harmonic transition-state theory on RPBE//rev-vdW-DF2 predicts that splitting of HCOOH* into HCO* and OH* on the (0001) face of ruthenium with preadsorbed oxygen at 5.9 × 10¹⁴ cm⁻² (1.02 nm² surface supercell) (remark: the barrier may be too high, as the path starts above the reactants' lowest state; any barrier to entering the layer is left out) has a log10 γ (reaction probability per gas-phase collision with the surface, no blocking by the layer, 300 °C) of -12.5. harmonic transition-state theory on rev-vdW-DF2 predicts that N2H4* dissociation to 2 NH2* on the Mo(321) surface covered with 1.2 C6H6 per nm² (1.67 nm² surface supercell) (remark: this method missed its lab check on clean surfaces' barriers; any barrier to entering the layer is left out; no saddle was found on the path) has a log10 γ (reaction probability per gas-phase collision with the surface, no blocking by the layer, 300 °C) of 0.0. harmonic transition-state theory on RPBE//rev-vdW-DF2 predicts that splitting of Ir(CH2CHCH2)3* into Ir(CH2CHCH2)2* and CH2CHCH2* on the (111) face of iridium with preadsorbed oxygen at 7.4 × 10¹⁴ cm⁻² (1.61 nm² surface supercell) (remark: any barrier to entering the layer is left out; may be too fast, as any rise to the separated fragments isn't counted) has a log10 γ (reaction probability per gas-phase collision with the surface, no blocking by the layer, 300 °C) of -14.0. harmonic transition-state theory on optB88-vdW//rev-vdW-DF2 gives RhCl(CO)2(a) → Rh(CO)2(a) + Cl(a) on the Rh(211) surface with a preadsorbed silicon density of 3.7 atoms/nm² (1.07 nm² surface supercell) (remark: the same calculation in rev-vdW-DF2 missed its lab check on clean surfaces' barriers; no saddle, as the path falls straight to the products; may be too fast, as any rise to the separated fragments isn't counted) a log10 of the reactive sticking coefficient at 300 °C of 0.0.